Relaxed structures from a DFT study of a Ga vacancy near the interface of pseudomorphic Al0.25Ga0.75N on GaN(0001)

They can include metastable forms and reference structures, such as a clean host or a free molecule. Learned potentials proposed many of the starting structures, and made any amorphous part.

A periodic cell (Al40Ga279N320, charge -2, net moment 1 μB), relaxed in HSE06:
639
Lattice="12.7344 11.0283 0 -12.7344 11.0283 0 0 0 25.7721" pbc="T T T"
N 9.542 12.876 0.645
N -0.011 1.846 0.696
N -4.782 4.597 0.711
N -1.601 4.595 0.691
N 1.599 4.596 0.69
N 4.779 4.597 0.712
N -0.002 7.348 0.669
N -6.371 7.355 0.67
N -3.185 7.355 0.713
N 3.183 7.357 0.712
N 6.368 7.355 0.669
N -11.147 10.104 0.695
N -7.968 10.111 0.716
N -4.778 10.108 0.715
N -1.596 10.106 0.715
N 1.592 10.107 0.715
N 4.774 10.11 0.714
N 7.965 10.112 0.714
N 11.143 10.097 0.688
N -9.55 12.873 0.652
N -6.371 12.869 0.714
N -3.186 12.865 0.67
N -0.002 12.867 0.714
N 3.181 12.866 0.67
N 6.366 12.87 0.713
N -4.779 15.621 0.714
N -1.592 15.62 0.714
N 1.588 15.621 0.714
N 4.774 15.623 0.714
N -3.186 18.382 0.712
N -0.002 18.376 0.667
N 3.18 18.384 0.714
Ga -3.176 3.665 1.343
Ga 3.172 3.676 1.339
Ga -4.78 6.434 1.342
Ga 4.778 6.439 1.341
Ga -6.375 9.186 1.342
Ga -0.001 9.174 1.343
Ga 6.375 9.191 1.343
Ga -4.776 11.95 1.34
Ga -1.599 11.946 1.34
Ga 1.596 11.947 1.341
Ga -11.167 11.967 1.292
Ga -7.978 11.957 1.342
Ga 4.775 11.952 1.342
Ga -3.187 14.698 1.34
Ga 3.183 14.698 1.341
Ga -4.78 17.467 1.341
Ga -1.591 17.467 1.34
Ga 1.582 17.466 1.341
Ga 4.777 17.465 1.34
Ga -0.01 20.22 1.338
Ga -0.004 3.675 1.407
Ga -1.587 6.417 1.355
Ga 1.584 6.421 1.353
Ga -9.564 9.197 1.355
Ga -3.187 9.185 1.355
Ga 3.185 9.189 1.355
Ga 9.562 9.201 1.366
Ga 7.981 11.96 1.355
Ga 11.134 11.952 1.39
Ga -6.373 14.706 1.354
Ga -0.002 14.704 1.353
Ga 6.371 14.704 1.355
N 0.015 3.832 3.249
N -10.916 11.818 3.201
N 11.008 11.855 3.235
N -3.19 3.679 3.292
N 3.193 3.69 3.293
N -4.787 6.439 3.297
N 4.783 6.443 3.296
N -1.613 6.458 3.301
N 1.616 6.47 3.3
N 9.535 9.15 3.308
N -9.556 9.181 3.307
N -6.376 9.192 3.298
N -3.194 9.2 3.305
N -0.002 9.192 3.297
N 3.191 9.206 3.305
N 6.367 9.191 3.297
N -1.597 11.948 3.296
N 1.589 11.95 3.296
N -7.957 11.953 3.299
N -4.776 11.951 3.296
N 4.764 11.956 3.297
N 7.93 11.958 3.302
N -6.369 14.704 3.305
N -3.186 14.698 3.297
N -0.002 14.701 3.304
N 3.18 14.703 3.297
N 6.362 14.711 3.305
N -4.784 17.449 3.296
N -1.594 17.45 3.296
N 1.585 17.458 3.297
N 4.772 17.462 3.296
N -0.01 20.199 3.292
Ga -4.761 4.589 3.931
Ga -1.551 4.556 3.92
Ga 1.556 4.585 3.926
Ga 4.769 4.606 3.934
Ga -0.002 7.335 3.926
Ga -6.37 7.352 3.936
Ga -3.187 7.352 3.934
Ga 3.188 7.364 3.935
Ga 6.371 7.358 3.935
Ga -7.971 10.115 3.935
Ga -4.784 10.112 3.934
Ga -1.594 10.104 3.931
Ga 1.59 10.107 3.931
Ga 4.783 10.118 3.932
Ga 7.974 10.122 3.923
Ga 11.135 10.149 3.924
Ga -6.368 12.869 3.935
Ga -3.186 12.864 3.936
Ga -0.003 12.862 3.933
Ga 3.18 12.866 3.936
Ga 6.367 12.869 3.934
Ga 9.607 12.852 3.921
Ga -4.78 15.62 3.934
Ga -1.595 15.62 3.933
Ga 1.59 15.623 3.934
Ga 4.776 15.623 3.933
Ga -3.191 18.371 3.936
Ga -0.011 18.379 3.937
Ga 3.179 18.374 3.935
Ga -11.178 10.074 3.962
Ga -9.537 12.913 3.966
N -4.777 4.597 5.892
N -1.595 4.601 5.891
N 1.602 4.609 5.894
N 4.777 4.599 5.894
N -6.37 7.353 5.894
N -3.189 7.357 5.894
N -0.001 7.355 5.89
N 3.189 7.361 5.895
N 6.368 7.353 5.894
N -11.142 10.097 5.901
N -7.961 10.109 5.894
N -4.779 10.111 5.892
N -1.594 10.111 5.891
N 1.59 10.111 5.891
N 4.776 10.114 5.892
N 7.958 10.109 5.889
N 11.137 10.095 5.893
N -9.54 12.871 5.903
N -6.365 12.866 5.893
N -3.184 12.865 5.893
N -0.002 12.865 5.891
N 3.18 12.867 5.894
N 6.361 12.869 5.895
N 9.545 12.867 5.892
N -4.776 15.62 5.893
N -1.594 15.62 5.892
N 1.59 15.622 5.892
N 4.773 15.623 5.892
N -3.187 18.37 5.896
N -0.002 18.376 5.895
N 3.183 18.376 5.893
N 0.015 1.83 6.078
Ga 0.003 3.636 6.479
Ga -3.169 3.669 6.512
Ga 3.17 3.682 6.528
Ga -4.773 6.43 6.522
Ga -1.591 6.421 6.514
Ga 1.591 6.428 6.518
Ga 4.774 6.436 6.524
Ga -9.556 9.191 6.529
Ga -6.371 9.191 6.525
Ga -3.186 9.188 6.524
Ga -0.001 9.185 6.52
Ga 3.186 9.193 6.524
Ga 6.372 9.195 6.52
Ga 9.555 9.194 6.518
Ga -7.963 11.949 6.529
Ga -4.778 11.947 6.526
Ga -1.593 11.945 6.524
Ga 1.59 11.946 6.524
Ga -11.171 11.963 6.517
Ga 4.778 11.95 6.524
Ga 7.971 11.953 6.514
Ga 11.18 11.965 6.48
Ga -6.372 14.705 6.526
Ga -3.186 14.704 6.525
Ga -0.002 14.704 6.525
Ga 3.183 14.705 6.525
Ga 6.372 14.704 6.522
Ga -4.777 17.46 6.526
Ga -1.595 17.462 6.525
Ga 1.588 17.463 6.525
Ga 4.774 17.46 6.525
Ga -0.012 20.227 6.527
N -3.186 3.678 8.483
N 0.001 3.705 8.5
N 3.186 3.678 8.49
N -4.778 6.435 8.483
N -1.596 6.441 8.481
N 1.595 6.442 8.484
N 4.776 6.435 8.485
N -9.547 9.182 8.49
N -6.367 9.19 8.484
N -3.186 9.194 8.486
N -0.001 9.194 8.482
N 3.184 9.195 8.487
N 6.365 9.19 8.482
N 9.545 9.182 8.486
N -11.112 11.928 8.512
N -7.951 11.946 8.488
N -4.774 11.948 8.485
N -1.592 11.948 8.483
N 1.59 11.948 8.483
N 4.772 11.949 8.484
N 7.951 11.946 8.481
N 11.119 11.931 8.498
N -6.367 14.704 8.488
N -3.184 14.703 8.484
N -0.001 14.703 8.486
N 3.182 14.704 8.484
N 6.365 14.705 8.486
N -4.778 17.458 8.485
N -1.593 17.458 8.485
N 1.591 17.458 8.485
N 4.775 17.459 8.484
N 0 20.214 8.49
Ga -0.001 1.838 9.042
Ga -4.77 4.593 9.111
Ga -1.588 4.596 9.107
Ga 1.586 4.598 9.112
Ga 4.771 4.596 9.116
Ga -6.367 7.351 9.113
Ga -3.183 7.35 9.112
Ga -0.001 7.35 9.108
Ga 3.182 7.353 9.114
Ga 6.366 7.354 9.113
Ga -11.142 10.109 9.121
Ga -7.96 10.11 9.117
Ga -4.778 10.11 9.116
Ga -1.591 10.109 9.115
Ga 1.589 10.109 9.115
Ga 4.777 10.111 9.115
Ga 7.959 10.112 9.11
Ga 11.139 10.114 9.112
Ga -9.55 12.864 9.119
Ga -6.367 12.865 9.118
Ga -3.184 12.866 9.115
Ga -0.001 12.864 9.117
Ga 3.183 12.866 9.114
Ga 6.369 12.865 9.112
Ga 9.553 12.862 9.105
Ga -4.776 15.623 9.117
Ga -1.594 15.624 9.117
Ga 1.592 15.624 9.117
Ga 4.776 15.622 9.116
Ga -3.186 18.379 9.114
Ga -0.002 18.383 9.114
Ga 3.184 18.377 9.117
N 0 1.835 11.052
N -4.777 4.598 11.075
N -1.599 4.601 11.078
N 1.599 4.601 11.081
N 4.776 4.599 11.078
N -6.369 7.353 11.071
N -3.186 7.352 11.075
N -0.001 7.355 11.07
N 3.184 7.352 11.077
N 6.367 7.353 11.072
N -11.145 10.102 11.085
N -7.957 10.11 11.079
N -4.779 10.111 11.077
N -1.59 10.112 11.076
N 1.588 10.112 11.076
N 4.777 10.112 11.076
N 7.955 10.11 11.075
N 11.143 10.104 11.081
N -9.544 12.869 11.08
N -6.365 12.864 11.079
N -3.184 12.866 11.072
N -0.001 12.863 11.077
N 3.181 12.866 11.072
N 6.364 12.864 11.076
N 9.545 12.869 11.073
N -4.773 15.623 11.078
N -1.595 15.622 11.078
N 1.593 15.623 11.077
N 4.771 15.624 11.077
N -3.185 18.375 11.077
N -0.001 18.376 11.073
N 3.183 18.375 11.079
Ga -3.184 3.674 11.705
Ga -0.001 3.669 11.678
Ga 3.183 3.676 11.71
Ga -4.778 6.434 11.708
Ga -1.591 6.433 11.707
Ga 1.589 6.434 11.708
Ga 4.777 6.436 11.71
Ga -9.552 9.189 11.701
Ga -6.369 9.188 11.711
Ga -3.185 9.19 11.698
Ga -0.001 9.187 11.709
Ga 3.183 9.191 11.698
Ga 6.368 9.189 11.709
Ga 9.55 9.191 11.697
Ga -7.962 11.949 11.712
Ga -4.774 11.948 11.712
Ga -1.594 11.948 11.711
Ga 1.593 11.948 11.711
Ga 4.773 11.949 11.709
Ga 7.962 11.949 11.707
Ga -11.148 11.952 11.693
Ga 11.146 11.952 11.689
Ga -6.368 14.705 11.7
Ga -3.185 14.702 11.712
Ga -0.001 14.704 11.7
Ga 3.183 14.702 11.711
Ga 6.368 14.704 11.697
Ga -4.778 17.463 11.71
Ga -1.591 17.462 11.71
Ga 1.589 17.462 11.711
Ga 4.777 17.462 11.711
Ga -0.002 20.215 11.71
N -0.001 3.676 13.64
N -3.184 9.191 13.65
N 3.182 9.192 13.649
N 9.548 9.189 13.65
N 6.365 14.704 13.649
N -3.186 3.643 13.672
N 3.185 3.643 13.675
N -4.807 6.451 13.673
N -1.563 6.453 13.673
N 1.561 6.453 13.673
N 4.805 6.451 13.674
N -9.55 9.188 13.652
N -6.367 9.155 13.674
N -0.001 9.157 13.673
N 6.365 9.155 13.673
N -11.113 11.964 13.667
N -7.987 11.963 13.676
N -4.745 11.965 13.675
N -1.623 11.965 13.675
N 1.621 11.965 13.674
N 4.743 11.965 13.674
N 7.986 11.964 13.673
N 11.112 11.964 13.665
N -6.367 14.704 13.651
N -3.184 14.669 13.675
N -0.001 14.704 13.651
N 3.182 14.669 13.674
N -4.807 17.478 13.674
N -1.563 17.477 13.674
N 1.561 17.477 13.675
N 4.805 17.478 13.674
N -0.001 20.181 13.676
Ga -0.001 1.84 14.276
Ga -4.777 4.594 14.285
Ga -1.59 4.593 14.279
Ga 1.587 4.593 14.28
Ga 4.775 4.595 14.287
Al -6.368 7.352 14.274
Ga -3.184 7.354 14.286
Al -0.001 7.353 14.272
Ga 3.182 7.354 14.286
Al 6.366 7.353 14.273
Ga -11.143 10.111 14.281
Ga -7.961 10.108 14.288
Ga -4.775 10.108 14.288
Ga -1.594 10.108 14.288
Ga 1.592 10.108 14.287
Ga 4.773 10.109 14.287
Ga 7.959 10.109 14.285
Ga 11.14 10.111 14.28
Al -9.553 12.866 14.268
Ga -6.368 12.868 14.289
Al -3.184 12.866 14.276
Ga -0.001 12.868 14.289
Al 3.183 12.866 14.274
Ga 6.367 12.868 14.286
Al 9.551 12.866 14.265
Ga -4.778 15.623 14.288
Ga -1.591 15.622 14.289
Ga 1.589 15.622 14.289
Ga 4.777 15.622 14.287
Ga -3.185 18.383 14.287
Al -0.001 18.38 14.274
Ga 3.183 18.382 14.288
N -0.001 1.873 16.238
N -4.808 4.578 16.243
N -1.563 4.579 16.239
N 1.56 4.579 16.24
N 4.806 4.578 16.245
N -6.369 7.352 16.17
N -3.185 7.388 16.244
N -0.001 7.354 16.168
N 3.183 7.388 16.244
N 6.366 7.352 16.169
N -11.113 10.091 16.241
N -7.99 10.091 16.246
N -4.746 10.092 16.246
N -1.623 10.092 16.246
N 1.621 10.092 16.245
N 4.744 10.092 16.245
N 7.987 10.091 16.243
N 11.111 10.091 16.24
N -9.551 12.866 16.166
N -6.367 12.901 16.246
N -3.184 12.866 16.172
N -0.001 12.901 16.247
N 3.182 12.866 16.171
N 6.365 12.902 16.244
N 9.549 12.866 16.164
N -4.806 15.606 16.246
N -1.562 15.605 16.246
N 1.56 15.605 16.246
N 4.804 15.606 16.245
N -3.185 18.414 16.245
N -0.001 18.378 16.17
N 3.182 18.414 16.246
Ga -3.184 3.668 16.841
Al -0.001 3.676 16.837
Ga 3.182 3.668 16.843
Ga -4.784 6.437 16.847
Ga -1.586 6.437 16.844
Ga 1.583 6.437 16.844
Ga 4.781 6.438 16.847
Al -9.553 9.19 16.842
Ga -6.368 9.182 16.848
Al -3.185 9.19 16.844
Ga -0.001 9.182 16.848
Al 3.183 9.191 16.844
Ga 6.366 9.182 16.847
Al 9.55 9.191 16.84
Ga -11.138 11.952 16.841
Ga -7.968 11.952 16.846
Ga -4.77 11.951 16.849
Ga -1.6 11.951 16.85
Ga 1.598 11.951 16.849
Ga 4.768 11.951 16.848
Ga 7.966 11.952 16.844
Ga 11.135 11.952 16.84
Al -6.368 14.705 16.844
Ga -3.185 14.696 16.849
Al -0.001 14.704 16.846
Ga 3.183 14.696 16.849
Al 6.366 14.704 16.843
Ga -4.784 17.466 16.848
Ga -1.586 17.465 16.848
Ga 1.583 17.465 16.848
Ga 4.782 17.465 16.848
Ga -0.001 20.211 16.843
N -0.001 3.677 18.728
N -9.552 9.19 18.734
N -3.185 9.191 18.736
N 3.182 9.191 18.736
N 9.549 9.189 18.732
N -6.368 14.704 18.736
N -0.001 14.704 18.738
N 6.365 14.705 18.734
N -3.186 3.639 18.798
N 3.183 3.639 18.8
N -4.81 6.453 18.803
N -1.561 6.453 18.8
N 1.558 6.453 18.801
N 4.807 6.453 18.803
N -6.368 9.152 18.805
N -0.001 9.154 18.804
N 6.365 9.153 18.803
N -11.111 11.966 18.798
N -7.992 11.966 18.803
N -4.744 11.966 18.806
N -1.626 11.966 18.807
N 1.623 11.966 18.806
N 4.741 11.966 18.804
N 7.989 11.966 18.8
N 11.108 11.966 18.797
N -3.185 14.666 18.806
N 3.182 14.666 18.806
N -4.81 17.48 18.804
N -1.561 17.479 18.804
N 1.558 17.479 18.804
N 4.807 17.48 18.805
N -0.001 20.18 18.8
Ga -0.002 1.846 19.403
Ga -4.783 4.591 19.408
Ga -1.586 4.591 19.404
Ga 1.583 4.591 19.405
Ga 4.78 4.592 19.408
Al -6.368 7.352 19.41
Ga -3.185 7.359 19.41
Al -0.002 7.352 19.407
Ga 3.182 7.36 19.41
Al 6.366 7.353 19.409
Ga -11.138 10.106 19.406
Ga -7.967 10.105 19.409
Ga -4.77 10.105 19.412
Ga -1.6 10.105 19.412
Ga 1.597 10.105 19.412
Ga 4.768 10.105 19.411
Ga 7.965 10.106 19.408
Ga 11.134 10.106 19.405
Al -9.553 12.866 19.405
Ga -6.369 12.874 19.41
Al -3.185 12.866 19.411
Ga -0.001 12.874 19.413
Al 3.183 12.866 19.411
Ga 6.366 12.874 19.409
Al 9.549 12.867 19.403
Ga -4.784 15.62 19.412
Ga -1.586 15.62 19.412
Ga 1.584 15.619 19.412
Ga 4.782 15.619 19.411
Ga -3.185 18.389 19.409
Al -0.001 18.38 19.407
Ga 3.182 18.388 19.41
N -6.369 7.353 21.298
N -0.002 7.353 21.293
N 6.366 7.353 21.297
N -9.552 12.866 21.291
N -3.185 12.866 21.299
N 3.182 12.866 21.299
N 9.548 12.867 21.288
N -0.002 18.378 21.294
N -0.002 1.876 21.355
N -4.811 4.578 21.361
N -1.562 4.578 21.357
N 1.558 4.578 21.358
N 4.808 4.578 21.363
N -3.186 7.39 21.364
N 3.183 7.391 21.364
N -11.111 10.091 21.36
N -7.992 10.09 21.364
N -4.745 10.091 21.368
N -1.626 10.09 21.368
N 1.623 10.09 21.368
N 4.742 10.091 21.367
N 7.989 10.091 21.361
N 11.108 10.09 21.358
N -6.368 12.904 21.366
N -0.002 12.903 21.369
N 6.365 12.904 21.364
N -4.809 15.605 21.367
N -1.561 15.604 21.368
N 1.558 15.604 21.368
N 4.806 15.605 21.367
N -3.185 18.417 21.364
N 3.182 18.417 21.366
Ga -3.185 3.667 21.968
Al -0.002 3.677 21.968
Ga 3.181 3.669 21.968
Ga -4.784 6.437 21.975
Ga -1.585 6.437 21.972
Ga 1.582 6.437 21.972
Ga 4.781 6.438 21.974
Al -9.553 9.191 21.972
Ga -6.37 9.181 21.976
Al -3.185 9.189 21.976
Ga -0.001 9.179 21.976
Al 3.183 9.19 21.976
Ga 6.368 9.183 21.976
Al 9.549 9.191 21.971
Ga -11.139 11.954 21.97
Ga -7.97 11.952 21.971
Ga -4.77 11.952 21.976
Ga -1.601 11.95 21.976
Ga 1.599 11.951 21.976
Ga 4.768 11.952 21.976
Ga 7.967 11.952 21.971
Ga 11.133 11.953 21.968
Al -6.37 14.705 21.975
Ga -3.186 14.696 21.975
Al -0.002 14.704 21.976
Ga 3.183 14.695 21.976
Al 6.367 14.704 21.975
Ga -4.784 17.467 21.975
Ga -1.586 17.467 21.974
Ga 1.582 17.467 21.974
Ga 4.782 17.466 21.975
Ga -0.003 20.21 21.968
N -3.187 3.638 23.912
N 3.185 3.638 23.915
N -0.002 3.679 23.85
N -4.812 6.454 23.927
N -1.559 6.455 23.921
N 1.556 6.456 23.921
N 4.809 6.454 23.927
N -0.002 9.15 23.929
N -9.551 9.189 23.861
N -6.371 9.151 23.929
N -3.186 9.19 23.867
N 3.183 9.191 23.866
N 6.367 9.152 23.928
N 9.547 9.189 23.858
N -11.111 11.968 23.919
N -7.994 11.966 23.923
N -4.743 11.967 23.93
N -1.628 11.966 23.93
N 1.625 11.967 23.93
N 4.74 11.968 23.928
N 7.99 11.966 23.92
N 11.104 11.967 23.911
N -6.369 14.705 23.865
N -3.186 14.664 23.929
N -0.002 14.704 23.867
N 3.182 14.664 23.929
N 6.366 14.705 23.864
N -4.811 17.481 23.928
N -1.56 17.48 23.927
N 1.556 17.48 23.928
N 4.808 17.481 23.929
N -0.002 20.175 23.914
Ga -0.011 1.849 24.536
Ga -4.777 4.59 24.537
Ga -1.589 4.59 24.535
Ga 1.583 4.591 24.534
Ga 4.775 4.593 24.535
Al -0.002 7.347 24.548
Al -6.368 7.352 24.545
Ga -3.182 7.353 24.539
Ga 3.179 7.355 24.538
Al 6.366 7.354 24.545
Ga -11.144 10.106 24.524
Ga -7.969 10.108 24.537
Ga -4.773 10.105 24.537
Ga -1.598 10.103 24.537
Ga 1.595 10.104 24.537
Ga 4.771 10.107 24.537
Ga 7.967 10.11 24.54
Ga 11.136 10.11 24.532
Al -9.554 12.871 24.534
Ga -6.372 12.872 24.536
Al -3.186 12.866 24.544
Ga -0.001 12.871 24.536
Al 3.184 12.865 24.545
Ga 6.371 12.871 24.539
Al 9.55 12.869 24.541
Ga -4.783 15.622 24.536
Ga -1.59 15.622 24.535
Ga 1.586 15.621 24.536
Ga 4.781 15.62 24.537
Ga -3.185 18.391 24.538
Al -0.003 18.383 24.543
Ga 3.181 18.387 24.536
